Calculated properties

ruthenium (Ru) in P6₃/mmc, suspended (0001)-oriented film, 2.99 nm in thickness,, slab of 14 atomic layers, ordered O adlayer (7.9 atoms/nm²) on the top surface, 300 K, transport along [1-100] by RPBE on rescaled r2SCAN geometries (remark: not checked against measurements; a slightly lower magnetic state may exist) => width-normalized ballistic conductance 51.1 G₀/nm, conductance per unit cross-section in the ballistic limit 1.31 ×10¹⁵ S/m², area-normalized ballistic conductance relative to bulk 0.950, σ/σ_bulk in the constant relaxation time approximation with τ = τ_bulk 0.739, fraction of the adsorbate-free film's ballistic conductance along the same lattice direction 0.907
titanium nitride (TiN) in Fm-3m, suspended (100)-oriented film, 0.21 nm in thickness,, 1 ML, T = 300 K, I ∥ [011] by RPBE on rescaled r2SCAN geometries (remark: not checked against measurements) => width-normalized ballistic conductance 2.90 G₀/nm, conductance per unit cross-section in the ballistic limit 1.05 ×10¹⁵ S/m², area-normalized ballistic conductance relative to bulk 0.855, σ/σ_bulk in the constant relaxation time approximation with τ = τ_bulk 0.500, percentage of ballistic conductance carried by majority-spin electrons 85 %
copper (Cu) in Fm-3m, suspended (110)-oriented film, 4.05 nm in thickness,, thickness 32 ML, temperature 300 K, current direction [1-10] by PBEsol on rescaled r2SCAN geometries (remark: not checked against measurements) => ballistic conductance per unit width at E − EF = -0.2 eV 60.1 G₀/nm, ballistic conductance per unit width at E − EF = -0.1 eV 60.0 G₀/nm, ballistic conductance per unit width at E − EF = +0.1 eV 61.6 G₀/nm, ballistic conductance per unit width at E − EF = +0.2 eV 62.1 G₀/nm
CoSi in P213, free-standing 1.1 nm thick (100) film, 20 atomic layers, both faces Co/Si-terminated and cut 0.87 Å above the next Co/Si layer, 300 K, current along the more conductive in-plane <100> axis by PBEsol on rescaled r2SCAN geometries (remark: not checked against measurements; functionals differ widely on its moments) => ballistic conductance per unit width at E − EF = -0.2 eV 4.23 G₀/nm, ballistic conductance per unit width at E − EF = -0.1 eV 3.16 G₀/nm, ballistic conductance per unit width at E − EF = +0.1 eV 4.39 G₀/nm, ballistic conductance per unit width at E − EF = +0.2 eV 3.90 G₀/nm
Os in P63/mmc, free-standing 1.19 nm thick (10-10) film, 10 atomic layers, both faces Os-terminated and cut 0.79 Å above the next layer, 300 K, current along [0001] by PBEsol on rescaled r2SCAN geometries (remark: not checked against measurements; functionals differ widely on its moments) => width-normalized ballistic conductance 15.9 G₀/nm, conductance per unit cross-section in the ballistic limit 1.04 ×10¹⁵ S/m², area-normalized ballistic conductance relative to bulk 0.720, σ/σ_bulk in the constant relaxation time approximation with τ = τ_bulk 0.420
iridium (Ir) in Fm-3m, suspended (110)-oriented film, 0.95 nm in thickness,, thickness 7 ML, temperature 300 K, current direction [001] by RPBE on rescaled r2SCAN geometries (remark: not checked against measurements) => ballistic conductance per unit width at E − EF = -0.2 eV 17.9 G₀/nm, ballistic conductance per unit width at E − EF = -0.1 eV 18.3 G₀/nm, ballistic conductance per unit width at E − EF = +0.1 eV 14.6 G₀/nm, ballistic conductance per unit width at E − EF = +0.2 eV 14.5 G₀/nm
trimolybdenum silicide (Mo₃Si) in Pm-3n, suspended (100)-oriented film, 0.67 nm in thickness,, slab of 5 atomic layers with two Mo/Si-terminated surfaces, conduction at 300 K along the in-plane <100> axis of higher conductivity by RPBE on rescaled r2SCAN geometries (remark: not checked against measurements) => width-normalized ballistic conductance 7.94 G₀/nm, conductance per unit cross-section in the ballistic limit 0.908 ×10¹⁵ S/m², area-normalized ballistic conductance relative to bulk 1.13, σ/σ_bulk in the constant relaxation time approximation with τ = τ_bulk 0.944
gold (Au) in Fm-3m, suspended (100)-oriented film, 0.41 nm in thickness,, thickness 2 ML, temperature 300 K, current direction [011] by PBEsol on rescaled r2SCAN geometries (remark: not checked against measurements) => ballistic conductance per unit width at E − EF = -0.2 eV 5.14 G₀/nm, ballistic conductance per unit width at E − EF = -0.1 eV 5.26 G₀/nm, ballistic conductance per unit width at E − EF = +0.1 eV 5.46 G₀/nm, ballistic conductance per unit width at E − EF = +0.2 eV 5.57 G₀/nm
tantalum phosphide (TaP) in I4₁md, suspended (112)-oriented film, 1.09 nm in thickness,, thickness: 10 atomic layers, surfaces: nonequivalent, top termination: Ta, temperature: 300 K, current direction: [1-10] by PBEsol on rescaled r2SCAN geometries (remark: not checked against measurements; functionals differ widely on its moments) => ballistic conductance per unit width at E − EF = -0.2 eV 3.70 G₀/nm, ballistic conductance per unit width at E − EF = -0.1 eV 3.63 G₀/nm, ballistic conductance per unit width at E − EF = +0.1 eV 3.24 G₀/nm, ballistic conductance per unit width at E − EF = +0.2 eV 2.77 G₀/nm
IrAl in Pm-3m, suspended (100)-oriented film, 0.45 nm in thickness,, thickness 3 atomic layers, two Al-terminated surfaces, T = 300 K, I ∥ [011] by r2SCAN meta-GGA (remark: not checked against measurements) => ballistic conductance per unit width at E − EF = -0.2 eV 4.00 G₀/nm, ballistic conductance per unit width at E − EF = -0.1 eV 4.43 G₀/nm, ballistic conductance per unit width at E − EF = +0.1 eV 5.72 G₀/nm, ballistic conductance per unit width at E − EF = +0.2 eV 6.04 G₀/nm
Ag in Fm-3m, free-standing 0.41 nm thick (100) film, 2 atomic layers, 300 K, current along [011] by r2SCAN meta-GGA (remark: not checked against measurements) => width-normalized ballistic conductance 5.33 G₀/nm, conductance per unit cross-section in the ballistic limit 1.01 ×10¹⁵ S/m², area-normalized ballistic conductance relative to bulk 1.11, σ/σ_bulk in the constant relaxation time approximation with τ = τ_bulk 1.08
WC in P-6m2, free-standing 1.75 nm thick (11-20) film, 12 atomic layers, 300 K, current along [1-100] by PBEsol on rescaled r2SCAN geometries (remark: not checked against measurements; functionals differ widely on its moments) => ballistic conductance per unit width at E − EF = -0.2 eV 6.71 G₀/nm, ballistic conductance per unit width at E − EF = -0.1 eV 6.52 G₀/nm, ballistic conductance per unit width at E − EF = +0.1 eV 7.12 G₀/nm, ballistic conductance per unit width at E − EF = +0.2 eV 6.69 G₀/nm
W in Im-3m, free-standing 1.19 nm thick (111) film, 13 atomic layers, 300 K, current along [1-21] by r2SCAN meta-GGA (remark: not checked against measurements) => width-normalized ballistic conductance 7.57 G₀/nm, conductance per unit cross-section in the ballistic limit 0.493 ×10¹⁵ S/m², area-normalized ballistic conductance relative to bulk 0.596, σ/σ_bulk in the constant relaxation time approximation with τ = τ_bulk 0.254
platinum silicide (PtSi) in Pnma, suspended (010)-oriented film, 0.18 nm in thickness,, 1 ML, T = 300 K, I ∥ [100] by RPBE on rescaled r2SCAN geometries (remark: not checked against measurements; as cut, the layer is separate chains rather than a bonded sheet; partly reconstructed from the ideal cut; gapped, so only thermal carriers conduct and the value is very unsure) => width-normalized ballistic conductance 0.229 G₀/nm, conductance per unit cross-section in the ballistic limit 0.0974 ×10¹⁵ S/m², area-normalized ballistic conductance relative to bulk 0.224, σ/σ_bulk in the constant relaxation time approximation with τ = τ_bulk 0.0694
rhodium (Rh) in Fm-3m, suspended (110)-oriented film, 1.21 nm in thickness,, thickness 9 ML, temperature 300 K, current direction [001] by r2SCAN meta-GGA (remark: not checked against measurements; magnetic here, unlike the bulk, perhaps spuriously; functionals differ widely on its moments) => width-normalized ballistic conductance 22.7 G₀/nm, conductance per unit cross-section in the ballistic limit 1.45 ×10¹⁵ S/m², area-normalized ballistic conductance relative to bulk 0.612, σ/σ_bulk in the constant relaxation time approximation with τ = τ_bulk 0.440, percentage of ballistic conductance carried by majority-spin electrons 61 %
tantalum (Ta) in Im-3m, suspended (110)-oriented film, 1.87 nm in thickness,, thickness 8 ML, temperature 300 K, current direction [1-1-1] by r2SCAN meta-GGA (remark: not checked against measurements) => ballistic conductance per unit width at E − EF = -0.2 eV 35.0 G₀/nm, ballistic conductance per unit width at E − EF = -0.1 eV 34.2 G₀/nm, ballistic conductance per unit width at E − EF = +0.1 eV 30.4 G₀/nm, ballistic conductance per unit width at E − EF = +0.2 eV 29.4 G₀/nm